First-principles data

Mn(MeCp)(CO)3 adsorbed on α-cristobalite SiO2(101) with 4.9 single silanols per nm², undissociated, 0.61 molecules/nm² by r2SCAN+rVV10 -> O-H(surf)···O hydrogen bond length (shortest, H···O) 1.99 Å, largest change in d(Mn–C) from the free to the adsorbed molecule -0.016 Å